Calculated properties

* trigonal Ca2ZnF6 in P-3m1, no. 164: mBEEF conduction-band effective mass 0.58 m0
* monoclinic Sc2TiSnO7 in Cm, no. 8: GGA-PBEsol (remark: doubtful) conduction-band effective mass 1.80 m0
* monoclinic ordered In0.75Ga0.25Te0.25Se0.75 in Pm, no. 6: optB88-vdW conduction-band effective mass 0.25 m0
* In3Al2As3P2 in R3m: rev-vdW-DF2 conduction-band effective mass 0.05 m0